First-principles data

PBE+D2 predicts that rhombohedral FeCoNi₂ (space group R-3m, #166) has a density of electronic states g(E) within roughly 0.2 eV on either side of the Fermi level of 1.004 states/eV per atom, a mean carrier speed at the Fermi energy of 3.187 10⁵ m/s, a spin polarisation in the vicinity of the Fermi level of -64.80 % and a maximum site-projected spin moment of 2.466 μ_B.
RPBE gives hexagonal CrC₂ (space group P6/mmm, #191) (on the lattice of CrB2) a density of electronic states g(E) within roughly 0.2 eV on either side of the Fermi level of 0.581 states/eV per atom, a mean carrier speed at the Fermi energy of 4.494 10⁵ m/s, a spin polarisation in the vicinity of the Fermi level of 30.70 % and a maximum site-projected spin moment of 2.085 μ_B.
r2SCAN gives cubic YHF (space group F-43m, #216) (at 12 GPa) a density of electronic states g(E) within roughly 0.2 eV on either side of the Fermi level of 0.350 states/eV per atom and a mean carrier speed at the Fermi energy of 4.946 10⁵ m/s.
PBE predicts that tetragonal BaCrSb₂ (space group I4/mmm, #139) (-1.5% uniaxial strain along [001]) has a density of electronic states g(E) within roughly 0.2 eV on either side of the Fermi level of 0.804 states/eV per atom, a maximum site-projected spin moment of 3.279 μ_B, a ΔE vs. the undeformed cell of 0.740 meV atom⁻¹ and a uniaxial stress (tension positive) of -0.431 GPa.